First-principles data

amorphous-phase Ga2O3, O atom (bonded to 3 Ga; 3.65 Å from the defect) at an O vacancy holding one H (charge -1; as H on metal; the missing O was bonded to 3 Ga; nearest metals Ga at 1.4 Å, Ga at 1.5 Å, Ga at 2.6 Å, Ga at 2.8 Å and Ga at 3.4 Å) | r2SCAN (remark: such values missed their lab check; a learned potential made the glass; the structure isn't a minimum in HSE06; metals trap two of the electrons) | electric quadrupole coupling constant C_Q of the O-17 nucleus 6.49 MHz | electric field gradient asymmetry parameter 0.26
[Zr(H2PO4)(OH)(H2O)6]²⁺ + H3PO4 ⇌ [Zr(H2PO4)2(H2O)6]²⁺ + H2O in water, ligand, in any protonation state: phosphate | ωB97M-V/C-PCM//B3LYP-D4 with no outer waters (remark: not checked against measurements, and ωB97M-V/SMD's mean absolute error on binding constants is 9.3 log units) | log Keq at 25 °C 10.2
amorphous Ga-Zn-O with Ga:Zn = 1:5, O atom (bonded to 4 Zn at 1.94 to 1.98 Å), non-defective cell, melt-quench realization 4 | r2SCAN (remark: such values missed their lab check; a learned potential made the glass) | electric quadrupole coupling constant C_Q of the O-17 nucleus -1.85 MHz | electric field gradient asymmetry parameter 0.39
Mo(CH2CHCHCH2)3(a) → Mo(CH2CHCHCH2)2(a) + CH2CHCHCH2(a) on the molybdenum (110) surface | optB88-vdW//rev-vdW-DF2 (remark: this method puts whole depositions too far uphill) | surface reaction energy ΔE, each adsorbate in its own cell -0.54 eV
α-cristobalite SiO2(101) surface with 2.4 OSi(CH3)3 and 2.4 OH groups per nm², surface C atom (bonded to 3 H, and to Si of the adsorbate; 1.0 Å below the adsorbate-free surface's top heavy atom) beside reacted SiH2 (turned into CH5Si (with CH3 from the slab, on Si)), θ = 0.61 nm⁻² | r²SCAN ΔSCF on r²SCAN+rVV10 geometries (remark: its lab check passed, but had no case like this; one of several forms of this termination; other products may be lower) | BE(C 1s) relative to E_vac of the surface prior to adsorption (single-line experimental calibration) 288.85 eV
hydroxylated anatase TiO2(001), with 4.7 terminal OH per nm², reaction O-H* + O-Ti(OH)3* → (O)2Ti(OH)2* + H2O (condensation; following O-H* + TiCl4 → O-TiCl3* + HCl and then O-TiCl3* + H2O → O-TiCl2(OH)* + HCl and then O-TiCl2(OH)* + H2O → O-TiCl(OH)2* + HCl and then O-TiCl(OH)2* + H2O → O-Ti(OH)3* + HCl; the grafted Ti is bonded to two O of the surface), 1.28 nm² cell | RPBE//r²SCAN+rVV10 (remark: not checked against measurements; the path ends above the lowest product, and the step's own rise may be far lower) | overall activation energy, largest rise from any state to a later one, with desorption included 1.45 eV
Ta(CH3)Cl2 on N-terminated ε-TaN(10-11) | rev-vdW-DF2 (remark: this method missed its lab check) | formation energy taking Ta(s), CH4(g), HCl(g) and H2(g) as the reference states -3.71 eV
F at the grain boundary of a Σ3 (112)[1-10] symmetric tilt bicrystal of fcc Cu, solute in place of Cu, solute density per area 1.6 nm⁻² | r²SCAN + Landauer transport (remark: this method missed its lab check on pure metals' clean boundaries; may not be converged) | solute-induced increase in specific grain boundary resistance 0.154 fΩ m² | RA product 0.259 fΩ m² | R̄ 22.6 % | Landauer conductance per unit area 0.8721 ×10¹⁵ S/m²
(001) CuCl2 surface, reaction Cu(NMe2)* + Cl* → Cu vacancy + CuCl(NMe2)(g) at a top Cu atom (originally bonded to 4 Cl), 1.67 nm² supercell | RPBE//r²SCAN+rVV10 (remark: not checked against measurements; a lower magnetic state may exist; its electronic state is in doubt) | ΔE_des of the etch product 0.02 eV
GaN(10-10), with one F on each top Ga and one H on each top N, etch step *GaF + *N + HF(g) + HF(g) → *GaF-F + *N-H + HF(g) (HF splitting its H-F bond over GaF and N, with a second HF as the proton's relay), 0.99 nm² cell | rev-vdW-DF2//r²SCAN+rVV10 (remark: not checked against measurements; a higher saddle may lie on the way; a lower path may exist; the molecule first splits at other atoms; the saddle covers only a later part of the step; the saddle covers only part of the step) | energy barrier for the reverse reaction, starting from an intermediate 0.99 eV
vitreous GeSe, reaction Ge-Se + NH3 → Ge-NH2 + H-Se of one molecule with one Ge-Se bond, Ge–Se site (2.51 Å, chosen for a low product energy), molecule absent: attacked Ge bonded to 3 Se, leaving Se to 2 Ge, angle 101° relative to the bond | r²SCAN+rVV10 (remark: a learned potential made the glass) | net charge on the attacked Ge by Bader partitioning 0.70 e | Bader charge of the leaving selenium -0.64 e
the gas-phase protolysis Hf(N(CH3)2)4 + CH3OH → Hf(N(CH3)2)3(CH3O) + HN(CH3)2 | ωB97X-D3(BJ) | R_Hf–N (reacting bond in reactant 1) 2.05 Å | Mayer bond order of the reacting Hf-N bond in the first reactant 1.04 | Hirshfeld atomic charge on hafnium in reactant 1 0.70 e | H–O bond length (reacting bond, second reactant) 0.96 Å | second-reactant Mayer bond order for the H–O bond that undergoes reaction 0.98
rhombohedral LaAlO3 [R-3c], F on O's site next to Sr on La's site, charge 0, atom: Sr with 1 F at 2.54 Å, 11 O at 2.61 to 2.83 Å and 2 Al at 3.22 Å, part of the defect | PBEsol ΔSCF on r²SCAN geometries (remark: such values missed their lab check, which had only other elements) | Sr 3d core-level shift with respect to Sr_La in the -1 charge state 0.28 eV
carbon (C) [Fd-3m], nearest-neighbor N_C–O_C pair, charge 0, spin 1/2, about Cs symmetry, nucleus: C with 4 C at 1.54 to 1.55 Å, 2.51 Å from the atom with the most spin, mean of 2 alike | HSE06 | ¹³C isotropic hyperfine parameter a_iso 15.0 MHz | ¹³C anisotropic hyperfine parameter b (A∥ = a + 2b) 1.45 MHz | ∫(ρ↑ − ρ↓) dV over the atom's Voronoi cell 0.011 electrons | net s-electron spin within the atom's projector augmented-wave sphere 0.002 electrons | p contribution to the site's PAW-sphere spin magnetisation 0.006 electrons
a-InGaZnO (In:Ga:Zn = 10:1:1), random O atom, pristine | r²SCAN with a full core hole (remark: such values missed their lab check; a learned potential made the glass) | highest O K-edge XAS centroid among 56 sites (528–548 eV window, 1 eV broadening, aligned to the experimental peak of ZnO) 538.85 eV | O K-edge centroid scatter (1σ, 56 sites) 0.24 eV | centroid of the O K-edge X-ray absorption spectrum from 528 to 548 eV, broadened by 1 eV, aligned to the experimental peak of ZnO and averaged over the 5 O sites coordinated by 2 In and 1 Ga 538.33 eV | centroid of the O K-edge X-ray absorption spectrum from 528 to 548 eV, broadened by 1 eV, aligned to the experimental peak of ZnO and averaged over the 3 O sites coordinated by 2 In and 1 Zn 538.53 eV | 14-site mean of the normalised first moment M1/M0 of the O K-edge XAS for absorbers bonded to 3 In (528–548 eV integration window, 1 eV broadening, calibrated against the measured ZnO peak) 538.27 eV | centroid of the O K-edge X-ray absorption spectrum from 528 to 548 eV, broadened by 1 eV, aligned to the experimental peak of ZnO and averaged over the 7 O sites coordinated by 3 In and 1 Ga 538.44 eV
hydroxylated monoclinic ZrO2(-111), with 2.3 terminal OH, 2.3 bridging OH and 2.3 H2O per nm², C atom (in C2H5Zn; bonded to 3 H and C) of the adsorbed product of the step O-H* + ZnEt2 → O-ZnEt* + C2H6, coverage 0.75 per nm² | r²SCAN on r²SCAN+rVV10 geometries (remark: the product may have lower forms) | ground-state q_Bader(C) 0.02 e | C Bader charge (core-hole state, incl. hole charge) -1.07 e | increase in the adsorbate's Bader electron population with the core hole (an overestimate of the charge transfer) 0.14
Al(C2H5)3 adsorbed on Al-terminated θ-CuAl2(001) precovered with 6.2 I per nm², 1.46 nm² cell | RPBE//rev-vdW-DF2 (remark: the same calculation in rev-vdW-DF2 missed its lab check on clean surfaces) | E_ads (negative if bound) 0.27 eV
amorphous In-Ga oxide (In:Ga = 1:1), In atom (bonded to 6 O at 2.10 to 2.40 Å), defect-free, quenched sample 7 | r2SCAN (remark: such values missed their lab check, which had only other elements; a learned potential made the glass) | QCC C_Q for In-115 -144 MHz | electric field gradient asymmetry parameter 0.44
rock-salt magnesium oxide, S_O defect, charge +3, spin 1/2, about C1 symmetry, nucleus: O with 6 Mg at 2.08 to 2.17 Å, 3.35 Å from the atom with the most spin | PBEsol on HSE06 geometries (remark: this charge is never the stable one) | isotropic part of the ¹⁷O hyperfine tensor -0.90 MHz | ¹⁷O anisotropic HFCC A_aniso (A∥ = A_iso + 2A_aniso) -3.76 MHz | ∫(ρ↑ − ρ↓) dV over the atom's Voronoi cell 0.023 electrons
ordered In0.25Al0.75P [P-43m], H_P defect, ordered alloy | HSE06 | maximum stable charge state, q_max 2 e
oxidation in aqueous solution of the Si-Si bond in Si(OH)F-Si on an edge of a ten-silicon-atom cage capped with H, mimicking a (100) face, by CH3C(O)OOH together with HF, +3 explicit H2O, [preassociated etchant] = 1 M, stepwise oxidation | ωB97M-V/SMD//B3LYP-D4 (remark: this method missed its lab check) | Gibbs free energy of the reactant complex relative to the separated reactants at 25 °C 17.4 kJ/mol | G_rel of the 1st intermediate (adduct, T = 25 °C, referenced to separated reactants) 42.2 kJ/mol | Gibbs free energy of the second intermediate (adduct) relative to the separated reactants at 25 °C 30.5 kJ/mol | Gibbs energy of the third transition state relative to the separated reactants (Si-O forms, Si-Si breaks, O-O breaks and 4 H transfers, 25 °C) 61.1 kJ/mol | G_rel of the product complex (25 °C, reference: infinitely separated reactants) -515.7 kJ/mol
C54 TiSi2 with Sn substituted on Si sites at the (131) twin boundary, substituted atom: Si, distance to boundary plane: 1.4 Å, area per solute: 0.73 nm², axis convention: a < b < c | r2SCAN (remark: not checked against measurements) | segregation energy relative to a substitutional site in bulk TiSi2 (negative = favorable segregation) 0.02 eV
CHCCHCCHC adsorbed on the Rh (100) facet | optB88-vdW//rev-vdW-DF2 (remark: the same calculation in rev-vdW-DF2 missed its lab check) | E_f (vs. CH4(g), H2(g)) 5.79 eV
missing As atom near the interface of Al2O3 on In0.5Ga0.5As(001) terminated by cations, 2.0 Å into the In0.5Ga0.5As from interface 1, the upper cation-terminated (001) face of In0.5Ga0.5As against Al2O3, site bonded to 2 Ga + 2 In | HSE06 (remark: one site in one model; one charge is only metastable; includes a wider rearrangement of the stack; this method missed its lab check) | thermodynamic charge-state transition energy (0/-1) measured from the valence band top of amorphous Al2O3 2.92 eV | CTL (0/-1) depth below the a-Al2O3 CBM 2.51 eV | thermodynamic charge transition level ε(-1/-2) referenced to the In0.5Ga0.5As valence band maximum 1.93 eV | Ec − E(-1/-2), In0.5Ga0.5As -1.42 eV | thermodynamic charge-state transition energy (-1/-2) measured from the valence band top of amorphous Al2O3 4.31 eV | CTL (-1/-2) depth below the a-Al2O3 CBM 1.13 eV